First-principles data

WMoS2Se2 [P3m1], -0.75% (0001) biaxial strain by PBE+D3(BJ) -> strain perpendicular to the (0001) plane 0.279 %
WMo3S7Te [P3m1], -1% (0001) biaxial strain by PBE+D3(BJ) -> strain perpendicular to the (0001) plane 0.355 %
h-BN [P63/mmc], -0.5% biaxial strain in the (0001) plane by r²SCAN+rVV10 -> strain perpendicular to the (0001) plane -0.108 %
MgZnSn2O6 [R3], +1.2% biaxial strain in the (0001) plane by GGA-PBEsol -> strain perpendicular to the (0001) plane -0.972 %
InGa3Se4 [P3m1], -2% (0001) biaxial strain by PBE+D3(BJ) -> strain perpendicular to the (0001) plane 1.289 %
wurtzite AlSb [P6_3mc], -1.5% (0001) biaxial strain by GGA-PBEsol -> strain perpendicular to the (0001) plane 0.770 %
ZrSnSSe3 [P3m1], +1% (0001) biaxial strain by PBE+D3(BJ) -> strain perpendicular to the (0001) plane -0.609 %
Mg2GeSiO6 [R3], +1% biaxial strain in the (0001) plane by GGA-PBEsol -> strain perpendicular to the (0001) plane -0.500 %
MoVS2Se2 [P-6m2], +1.5% (0001) biaxial strain by PBE+D3(BJ) -> strain perpendicular to the (0001) plane -0.587 %
AlInO3 [R3c], +0.8% (0001) biaxial strain by GGA-PBEsol -> strain perpendicular to the (0001) plane -0.580 %
TiW2NbS8 [P3m1], -2% (0001) biaxial strain by PBE+D3(BJ) -> strain perpendicular to the (0001) plane 0.681 %
WMoS4 [R3m], +3% biaxial strain in the (0001) plane by PBE+D3(BJ) -> strain perpendicular to the (0001) plane -1.479 %
wurtzite InP, -1% (0001) biaxial strain by GGA-PBEsol -> strain perpendicular to the (0001) plane 0.576 %
HfTaCSi [R3m], +2.4% (0001) biaxial strain by GGA-PBE -> strain perpendicular to the (0001) plane -3.199 %
GaAlAsSb [R3m], +0.8% (0001) biaxial strain by GGA-PBE -> strain perpendicular to the (0001) plane -0.359 %
In3AlO6 [R3], -1.2% (0001) biaxial strain by GGA-PBE -> strain perpendicular to the (0001) plane 1.050 %